DFT results

Calculations on a (001) slab of LuYO4 (space group Cm, No. 8) with DFT-r2SCAN yield a specific surface energy of 1.1 J m⁻².

With DFT-PBEsol, we obtain for C14 SrMg2 (space group P63/mmc) a shear modulus of 17 GPa and a modulus of elasticity of 42 GPa.